formula & space group & case & method & remark & directionally averaged tensile surface stress [N/m] \\
\hline
TmRhGe(001) surface & Pnma, no. 62 & Tm termination above Ge & r2SCAN meta-GGA & - & 1.4 \\
SrPtCuGa₂(103) surface & P4/nmm, no. 129 & CuGa termination above Pt & r2SCAN meta-GGA & - & 0.8 \\
CuNbTe2 & P21/m & (10-1) surface, ending in 2 Te over Nb & r2SCAN meta-GGA & - & 1.1 \\
Sc₃IrZn₂(010) surface & Cmmm, no. 65 & Zn termination above Sc & r2SCAN meta-GGA & - & 1.1 \\
Th2FeB10 & Pbam & (010) surface, ending in B over B and Th & r2SCAN meta-GGA & - & 2.0 \\
CeCu₂Zn₃(101̄1) surface & P6/mmm, no. 191 & a half-occupied layer of Zn termination above Cu & r2SCAN meta-GGA & - & 0.4 \\
Sr₆Te₃SeS₂(101̄) surface & C2/m, no. 12 & Sr₆Te₃SeS₂ termination above Sr₆Te₃SeS₂ & r2SCAN+rVV10 & - & 0.8 \\
La₆BiO₁₂(213̄4) surface & R3̄, no. 148 & 2 O termination above LaO & r2SCAN meta-GGA & - & 0.5 \\
Mg₈IrAu₂(201̄) surface & C2/m, no. 12 & Mg termination above Au & r2SCAN meta-GGA & - & -0.1 \\
Ag₂HgSnTe₄(001) surface & I4̄2m, no. 121 & a half-occupied layer of Ag termination above 2 Te & r2SCAN+rVV10 & - & 0.4 \\
CsV₂OS₂(001) surface & P4/mmm, no. 123 & a half-occupied layer of Cs termination above S & r2SCAN meta-GGA & The work function lies outside the usual range, so it may be wrong & 0.1 \\
BaAl₂Se₄(110) surface & P4/nbm, no. 125 & a half-occupied layer of Ba termination above Se & r2SCAN+rVV10 & - & -0.1 \\
Pb₃SnTe₄(110) surface & P4/mmm, no. 123 & Pb₃SnTe₄ termination above Pb₃SnTe₄ & r2SCAN+rVV10 & - & 0.0 \\
PbO₂(101) surface & Pnma, no. 62 & O termination above Pb & r2SCAN meta-GGA & - & 2.7 \\
Ca3Ga4 & Immm & (001) surface, ending in Ca over Ga & r2SCAN meta-GGA & - & 1.1 \\
Pt2AuZn4 & Cmmm & (110) surface, ending in half a plane of Zn over Zn and Pt & r2SCAN meta-GGA & - & 1.8 \\
Ag₂Zn(001) surface & I4/mmm, no. 139 & Ag termination above Zn & r2SCAN meta-GGA & - & 1.4 \\
NbS₃-I(100) surface & - & S termination above S and Nb & r2SCAN+rVV10 & - & 0.5 \\
Ho₆Ni₂Sn(100) surface & Immm, no. 71 & Ho termination above Ho and Ho₂Ni₂Sn & r2SCAN meta-GGA & - & 0.1 \\
Rh₂ZnGe(110) surface & Fm3̄m, no. 225 & Rh₂ZnGe termination above Rh₂ZnGe & r2SCAN meta-GGA & - & 4.7 \\
TaRuAs & F-43m & (100) surface, ending in half a plane of Ru over TaAs & r2SCAN meta-GGA & - & 3.2 \\
TaW(100) surface & P4/nmm, no. 129 & a half-occupied layer of TaW termination above TaW & r2SCAN meta-GGA & - & 3.3 \\
rhombohedral BaBiO₃(112̄0) surface & - & O termination above O and O & r2SCAN meta-GGA & - & 0.0 \\
Ti4NbBi4 & I4/m & (110) surface, ending in Bi over Ti & r2SCAN meta-GGA & - & -0.3 \\
CoRhAs(210) surface & Pnma, no. 62 & As termination above Rh & r2SCAN meta-GGA & - & 2.2 \\
SnC2O4 & C2/c & (20-3) surface, ending in O over C & r2SCAN+rVV10 & - & 0.4 \\
CsSbClF₃(100) surface & I4̄2m, no. 121 & a half-occupied layer of F termination above a half-occupied layer of F and Sb₂Cl & r2SCAN meta-GGA & - & 0.1 \\
MgZn3Se4 & I-42m & (001) surface, ending in half a plane of Zn over 2 Se & r2SCAN meta-GGA & - & -0.3 \\
ErMgPd(101̄0) surface & P6̄2m, no. 189 & Er termination above Pd & r2SCAN meta-GGA & - & 0.6 \\
TbZrSb & I4/mmm & (101) surface, ending in half a plane of Zr over Tb & r2SCAN+rVV10 & - & 1.1 \\
BaSr2O & Fd-3m & (111) surface, ending in half a plane of Sr over Ba & r2SCAN+rVV10 & - & 0.1 \\
Cr₂C(010) surface & Pnnm, no. 58 & Cr termination above C & r2SCAN meta-GGA & - & 1.6 \\